HfBaSe3 (Amm2) by LDA → volume 26.9 Å³ per atom